Calculations on Tl$_3$ZrF$_7$ (space group R3m, no. 160) with r²SCAN yield an electrons per atom (filled shells, F 2p) of 5.6 and a band centre from the valence band top (filled shells, F 2p) of -2.73 eV.
With r²SCAN, we obtain for Li$_2$Mo$_4$O$_{13}$ (space group P$\bar{1}$, no. 2) an electrons per atom (filled shells, Mo 4d) of 3.4, a band centre from the valence band top (filled shells, Mo 4d) of -4.17 eV, an electrons per atom (filled shells, O 2p) of 4.7 and a band centre from the valence band top (filled shells, O 2p) of -2.58 eV.
With r²SCAN, we obtain for Ba$_2$EuBiO$_6$ (space group P$\bar{1}$, no. 2) an electrons per atom (filled shells, Ba 5p) of 5.9, a band centre from the valence band top (filled shells, Ba 5p) of -11.22 eV, an electrons per atom (filled shells, Eu 5d) of 1.4, a band centre from the valence band top (filled shells, Eu 5d) of -2.75 eV, an electrons per atom (filled shells, Eu 4f) of 6.2 and a band centre from the valence band top (filled shells, Eu 4f) of -0.89 eV.
With r2SCAN+U, we obtain for ZnCoGeO4 (space group P4122) an electrons per atom (filled shells, Ge 4p) of 0.9, a band centre from the valence band top (filled shells, Ge 4p) of -5.42 eV, an electrons per atom (filled shells, O 2p) of 5.2 and a band centre from the valence band top (filled shells, O 2p) of -3.53 eV.
With r2SCAN+rVV10, we obtain for ZnN$_6$O$_{14}$ (space group Fdd2, no. 43) an electrons per atom (filled shells, Zn 3d) of 10, a band centre from the valence band top (filled shells, Zn 3d) of -4.46 eV, an electrons per atom (filled shells, N 2p) of 2.0, a band centre from the valence band top (filled shells, N 2p) of -8.19 eV, an electrons per atom (filled shells, O 2p) of 4.3 and a band centre from the valence band top (filled shells, O 2p) of -3.95 eV.
Calculations on Mg$_3$TiAu$_4$ (space group Pmmm, no. 47) with r²SCAN yield an electrons per atom (filled shells, Ti 3d) of 2.9, a band centre from the Fermi level (filled shells, Ti 3d) of -1.80 eV, an electrons per atom (filled shells, Au 5d) of 9.8 and a band centre from the Fermi level (filled shells, Au 5d) of -5.12 eV.
With r²SCAN, we obtain for LaIrAuSn$_2$ (space group P2$_1$/m, no. 11) an electrons per atom (filled shells, La 5d) of 2.1, a band centre from the Fermi level (filled shells, La 5d) of -2.34 eV, an electrons per atom (filled shells, La 4f) of 0.2, a band centre from the Fermi level (filled shells, La 4f) of -1.64 eV, an electrons per atom (filled shells, Ir 5d) of 8.2 and a band centre from the Fermi level (filled shells, Ir 5d) of -2.51 eV.
Calculations on ScNbCoRu (space group F-43m) with r²SCAN yield an electrons per atom (filled shells, Ru 4d) of 7.4 and a band centre from the Fermi level (filled shells, Ru 4d) of -2.81 eV.